Calculated properties

r2SCAN+rVV10 run on La2Ni4AuSb3 (P-4m2, no. 115), Hg-for-Au substitution, 1 out of 4 finished: DOS near EF (about ±0.4 eV) = 0.539 states/eV per atom
BEEF-vdW run on YNi6Ge6 (P-31m, no. 162), neutral Ni monovacancy, supercell of 39 atoms finished: DOS near EF (about ±0.4 eV) = 0.538 states/eV per atom
optB88-vdW run on PtPdSi2 (P21/m), Al substituting for Si (site 1 of 2), under -2% of biaxial strain in the (100) plane (on the ordered crystal's own axes), 6.25% Al finished: DOS near EF (about ±0.4 eV) = 0.234 states/eV per atom
DFT-LDA run on Mg4Pd3 (R-3, no. 148), neutral Pd antisite on the Mg site (next to 7 Mg and 7 Pd), supercell of 28 atoms finished: DOS near EF (about ±0.4 eV) = 0.399 states/eV per atom